Calculated properties

Al4PdRu3 (space group Pmmm, orthorhombic); DFT-r2SCAN; volume: 13 A^3/atom
ordered In1.5Ga1.5AsBi2 (space group Pmm2, orthorhombic), on the lattice of In3Ga3As2Sb4; DFT (LDA); calculated band gap: 0.0 eV